DFT results

PbCoF4 (space group I41/a) was studied in r2SCAN+U, where its m_e* (∥ ab) equals 1.5 m₀ and its m_e*[001] equals 13 m₀.

Hf2Ni2Si3 (space group Cmcm) was studied in DFT-r2SCAN, where its optical absorption per unit volume of a small spherical particle in water between 400 and 700 nm equals 13 μm²/μm³ and its optical absorption per unit volume of a small spherical particle in water between 700 and 1350 nm equals 4.3 μm²/μm³.

CuMnTi2 (space group Fm-3m) was studied in DFT-r2SCAN, where its unscreened Drude plasma frequency ħω_p equals 4.37 eV, its lowest bulk plasmon energy equals 8.61 eV, its −ε′/ε″ (633 nm) equals 0.07, its opaque-surface solar absorptance α_sol equals 41 %, its T_vis of a 10 nm film equals 23 % and its average interband ε₂ between 800 and 2500 nm equals 39.

Within DFT-r2SCAN, Rh4HfSc3 (space group R-3m) is found to have an imaginary part of the interband dielectric function at 3 eV of 6.8 and an imaginary part of the interband dielectric function at 5 eV of 14.

Rh4CaGe2 (space group P42/mnm) was studied in DFT-r2SCAN, where its shear modulus μ equals 61.0 GPa, its elastic modulus equals 163 GPa, its Poisson ratio equals 0.34, its ρ_calc equals 8.72 g cm⁻³, its K equals 165 GPa and its universal anisotropy factor A_U equals 1.1.

Within DFT-r2SCAN, Ta2CaSr3O9 (space group P21/c) is found to have an E above hull of 0.0 meV atom⁻¹, an energy of cohesion of 6.60 eV per atom, a ρ_calc of 6.52 g cm⁻³ and a formation energy with SOC of -3.336 eV per atom.

Ca5Ir2Bi (space group I4/mcm) was studied in DFT-r2SCAN, where its average Ca Bader charge equals 1.29 e, its average Ir Bader charge equals -2.16 e and its average Bi Bader charge equals -2.15 e.

UNa3I2Cl6 (space group C2/m) was studied in r2SCAN+U, where its formation energy per atom equals -1.74 eV per atom.